| compound | space group | functional | result |
|---|---|---|---|
| Sr3Cu2 | R-3 | DFT-r2SCAN | mean Bader charge (Sr) 1.04 e; mean Bader charge (Cu) -1.57 e |
| Ni4PdCu | C2/m | DFT-r2SCAN | mean Bader charge (Ni) 0.08 e; mean Bader charge (Pd) -0.39 e; mean Bader charge (Cu) 0.08 e |
| K2Li2PuS4 | C2/m | DFT-r2SCAN | mean Bader charge (K) 0.82 e; mean Bader charge (Li) 0.87 e; mean Bader charge (Pu) 1.96 e; mean Bader charge (S) -1.34 e |
| NbPt12Sn3 | P4/mmm, #123 | DFT-r2SCAN | mean Bader charge (Nb) 1.77 e; mean Bader charge (Pt) -0.45 e; mean Bader charge (Sn) 1.20 e |
| ZrFe3 | R-3m, #166 | DFT-r2SCAN | mean Bader charge (Zr) 1.44 e; mean Bader charge (Fe) -0.48 e |
| NaLiAg2Cl6 | C2/c, #15 | r2SCAN+rVV10 | mean Bader charge (Na) 0.87 e; mean Bader charge (Li) 0.91 e; mean Bader charge (Ag) 0.81 e; mean Bader charge (Cl) -0.57 e |
| YRhIrIn | F-43m | DFT-r2SCAN | mean Bader charge (Y) 1.67 e; mean Bader charge (Rh) -0.82 e; mean Bader charge (Ir) -1.38 e; mean Bader charge (In) 0.53 e |
| Ba3Zn2In3 | C2/m, #12 | DFT-r2SCAN | mean Bader charge (Ba) 1.17 e; mean Bader charge (Zn) -0.48 e; mean Bader charge (In) -0.85 e |
| TaRh6Ga5 | Cmmm, #65 | DFT-r2SCAN | mean Bader charge (Ta) 1.56 e; mean Bader charge (Rh) -0.74 e; mean Bader charge (Ga) 0.58 e |
| SrAl2S4 | Fddd, #70 | DFT-r2SCAN | mean Bader charge (Sr) 1.60 e; mean Bader charge (Al) 2.35 e; mean Bader charge (S) -1.57 e |
| SbTe3O8 | Ia-3 | DFT-r2SCAN | mean Bader charge (Sb) 2.66 e; mean Bader charge (Te) 2.39 e; mean Bader charge (O) -1.23 e |
| Co3Al2Si | P4/mmm, #123 | DFT-r2SCAN | mean Bader charge (Co) -1.51 e; mean Bader charge (Al) 2.05 e; mean Bader charge (Si) 0.42 e |